r²SCAN predicts that Al6C5 in P-3m1 has a cell volume per atom of 11 Å³/atom. r²SCAN gives Ga2Si2O7 in #12 a cell volume per atom of 10 Å³/atom. r²SCAN gives Mg5Pt6Tl in #123 a cell volume per atom of 16 Å³/atom. r2SCAN+rVV10 predicts that EuIn15Te7Se16I in #1 has a cell volume per atom of 34 Å³/atom. r²SCAN gives Ti5Pt2B8 in #164 a cell volume per atom of 10 Å³/atom. r²SCAN predicts that Li2Hf2Ti2O9 in #165 has a cell volume per atom of 11 Å³/atom. HSE predicts that Pb15Zr16TeO48 in #8 has a cell volume per atom of 14 Å³/atom. r²SCAN predicts that Ba2Si2Se in C2/c has a cell volume per atom of 36 Å³/atom. r²SCAN predicts that Cr3ZnN in #115 has a cell volume per atom of 13 Å³/atom. r²SCAN predicts that NaGd2Os5Si5 in #129 has a cell volume per atom of 17 Å³/atom. r²SCAN predicts that ZrSi63 in #215 (nonmagnetic calculation) has a cell volume per atom of 20 Å³/atom. GGA-PBEsol gives ScZr3C3Br2 in #10 a cell volume per atom of 17 Å³/atom.